| formula | space group | system | functional | result |
|---|---|---|---|---|
| NaTe | P-1 | - | LDA (VWN) | calculated lowest direct bandgap 0.687 eV |
| MgZn4S3Se2 | R3m, No. 160 | +3.6% axial strain along [1-100] at fixed cross-section | DFT-HSE06 | calculated band gap 2.4 eV |